Computed values

r²SCAN+rVV10 predicts that Nb2MoTe6 [C2/m, no. 12] has a states at the Fermi level of 0.30 per eV per atom.

r2SCAN predicts that Ti2Nb3Al4 [C2/m, no. 12] has a states at the Fermi level of 0.52 per eV per atom.